DFT results

Ta3Se8 (R-3) | DFT-r2SCAN (remark: doubtful: it includes the strain energy of another functional's geometry) | enthalpy of formation: -0.49 eV per atom
CsBi2 (Fd-3m) | DFT-PBEsol | enthalpy of formation: -0.33 eV per atom
Hf2SnO6 (P-3m1) | DFT-PBE (remark: doubtful: it includes the strain energy of another functional's geometry) | enthalpy of formation: -2.74 eV per atom
Mg2CdZn2O5 (R3m) | MACE-MPA-0 (machine-learned potential) | enthalpy of formation: -1.93 eV per atom
GeInSb3Te7 (P3m1) | DFT (LDA) (remark: doubtful: it includes the strain energy of another functional's geometry) | enthalpy of formation: -0.12 eV per atom
HfPt2Se6 (P-3m1) | DFT-PBE (remark: doubtful: it includes the strain energy of another functional's geometry) | enthalpy of formation: -0.69 eV per atom
Mg5ZnSe6 (Cmmm) | DFT-r2SCAN (remark: doubtful: it includes the strain energy of another functional's geometry) | enthalpy of formation: -1.30 eV per atom
Re3SnS6Se2 (Pm) | PBE+D3(BJ) | enthalpy of formation: -0.30 eV per atom
GaB5N4P2 (Amm2) | DFT (LDA) (remark: doubtful: it includes the strain energy of another functional's geometry) | enthalpy of formation: -0.22 eV per atom
ScNb3Al12 (P4mm) | DFT-PBE | enthalpy of formation: -0.37 eV per atom
TaWCo6 (Fm-3m) | DFT (LDA) | enthalpy of formation: -0.26 eV per atom
NbAs2 (C2/m), initial symmetry C2/m | DFT-PBE | enthalpy of formation: -0.54 eV per atom
Sn4C3Ge (P3m1) | DFT (LDA) | enthalpy of formation: 0.77 eV per atom
CoNbSi2 (Pmmm) | PET-OMat-S (machine-learned potential) | enthalpy of formation: -0.28 eV per atom
WHfO4 (Pnc2) | DFT-r2SCAN (remark: doubtful: it includes the strain energy of another functional's geometry) | enthalpy of formation: -2.75 eV per atom
Mg2ZrSnS6 (R3) | DFT-r2SCAN (remark: doubtful: it includes the strain energy of another functional's geometry) | enthalpy of formation: -1.31 eV per atom
K5Cd2As3 (I4/mmm) | MS2 (remark: doubtful: it includes the strain energy of another functional's geometry) | enthalpy of formation: -0.24 eV per atom
Zn2Ge2N3Cl3 (R3) | DFT-PBEsol | enthalpy of formation: -0.34 eV per atom
HfNbCN (P4/mmm) | MACE-MPA-0 (machine-learned potential) | enthalpy of formation: -1.20 eV per atom
PbSi4C5 (I-4) | SevenNet-l3i5 (machine-learned potential) | enthalpy of formation: 0.16 eV per atom
Ti2RhAl (P4/mmm) | PET-OMat-S (machine-learned potential) | enthalpy of formation: -0.53 eV per atom
LuZnTlC2 (P-4m2) | DFT-r2SCAN (remark: doubtful: it includes the strain energy of another functional's geometry) | enthalpy of formation: 0.69 eV per atom
SnPbSeTe (Pmm2) | DFT-PBE | enthalpy of formation: -0.39 eV per atom
GeSi9 (Imm2) | DFT-PBE (remark: doubtful: it includes the strain energy of another functional's geometry) | enthalpy of formation: 0.01 eV per atom
In2PSb (P-4m2) | PET-OMat-S (machine-learned potential) | enthalpy of formation: -0.13 eV per atom
Mn3Fe3Co2 (P-4m2) | DFT (LDA) (remark: doubtful: it includes the strain energy of another functional's geometry) | enthalpy of formation: 0.14 eV per atom
Sr3HfTi2O9 (P4/mmm) | DFT-PBE | enthalpy of formation: -3.22 eV per atom
Mg2PI (P3m1) | DFT-PBEsol | enthalpy of formation: -0.66 eV per atom
SnSe (F-43m) | DFT-PBEsol | enthalpy of formation: -0.12 eV per atom [experiment: SnSe (Pnma): formation enthalpy -21.7 kcal/mol (298 K, hot-zone calorimetry)]
KTi2TaO6 (P4mm) | RPBE (remark: not the ground state) | enthalpy of formation: -2.43 eV per atom
SnSi5 (I-4m2) | DFT-PBEsol | enthalpy of formation: 0.09 eV per atom
Zr3Ta3Pb4 (Amm2) | rev-vdW-DF2 (remark: doubtful: it includes the strain energy of another functional's geometry) | enthalpy of formation: 0.29 eV per atom